Computed values

a 4-atom indium cluster supported on monolayer SnS2 in the 1T phase (lowest form found, unreacted with the surface) was studied in HSE06+D3(BJ)//r2SCAN+rVV10 (remark: the same calculation in r2SCAN+rVV10 missed its lab check; the program warned about an electronic state), where its binding energy per atom against isolated adatoms (positive if bound) equals -0.09 eV, its binding energy per atom against free atoms (positive if bound) equals 2.25 eV and its energy to split into adsorbed clusters of 2 and 2 atoms equals 0.12 eV.
the Ag_4 cluster on Mo(110) with a 1/2 ML (2×1) O overlayer in threefold hollows (lowest form found, unreacted with the surface) was studied in r2SCAN+rVV10 (remark: this method missed its lab check; a larger cell may hold a lower, longer shape), where its binding energy per atom against isolated adatoms (positive if bound) equals 0.08 eV, its energy to detach one atom as an isolated adatom equals -0.27 eV, its energy per atom relative to the bulk metal equals 0.70 eV and its binding energy per atom against free atoms (positive if bound) equals 2.47 eV.
Within PBEsol, the clean GaN(10-10) surface with an adsorbed Nb_2 cluster (lowest form found, unreacted with the surface) (remark: the same calculation in r2SCAN+rVV10 missed its lab check; the intact adatom is only metastable; rests on an intact structure that is metastable against reacting with the surface) is found to have a binding energy per atom against isolated adatoms (positive if bound) of 0.10 eV and an energy to detach one atom as an isolated adatom of 0.20 eV.
Within HSE06+D3(BJ)//r2SCAN+rVV10, a 6-atom Re cluster on bare AlN(10-10) (lowest form found, unreacted with the surface) (remark: the same calculation in r2SCAN+rVV10 missed its lab check; a larger cell may hold a lower, longer shape; the program warned about an electronic state; the flat form isn't level) is found to have a binding energy per atom against isolated adatoms (positive if bound) of 2.57 eV, a binding energy per atom against free atoms (positive if bound) of 5.16 eV and an energy to split into adsorbed clusters of 4 and 2 atoms of 4.16 eV.
Within PBEsol, a 3-atom In cluster on monolayer 1T-PtSe2 (lowest form found, unreacted with the surface) (remark: the same calculation in r2SCAN+rVV10 missed its lab check) is found to have a binding energy per atom against isolated adatoms (positive if bound) of 0.10 eV, an energy to detach one atom as an isolated adatom of 0.28 eV and a binding energy per atom against free atoms (positive if bound) of 2.00 eV.
Within r2SCAN+rVV10, a 6-atom Zn cluster on bare Ta-terminated θ-TaN(0001) (lowest form found, unreacted with the surface) (remark: this method missed its lab check; a larger cell may hold a lower, longer shape; the program warned about an electronic state; the slab's magnetism may be an artefact) is found to have a binding energy per atom against isolated adatoms (positive if bound) of 0.00 eV, an energy to detach one atom as an isolated adatom of 0.05 eV, an energy per atom relative to the bulk metal of -0.58 eV, a binding energy per atom against free atoms (positive if bound) of 2.27 eV, an energy to split into adsorbed clusters of 4 and 2 atoms of 0.30 eV and an energy to split into adsorbed clusters of 3 and 3 atoms of 0.18 eV.
a 3-atom Ru cluster on bare Ge(100), with buckled dimers (p(2×2)) (lowest form found, including any reaction with the surface) was studied in rev-vdW-DF2 (remark: the same calculation in r2SCAN+rVV10 missed its lab check; an atom lies within the surface; the lowest form lies wholly beneath the top layer; it reacts with the surface, and a lower structure may well be missing), where its binding energy per atom against isolated adatoms (positive if bound) equals -0.04 eV and its energy per atom relative to the bulk metal equals 0.36 eV.
Within rev-vdW-DF2, a 5-atom Bi cluster on monolayer MoSe2 (lowest form found, unreacted with the surface) (remark: the same calculation in r2SCAN+rVV10 missed its lab check) is found to have a binding energy per atom against isolated adatoms (positive if bound) of 1.89 eV, an energy to detach one atom as an isolated adatom of 1.44 eV, a binding energy per atom against free atoms (positive if bound) of 2.30 eV and an energy to split into adsorbed clusters of 3 and 2 atoms of 2.12 eV.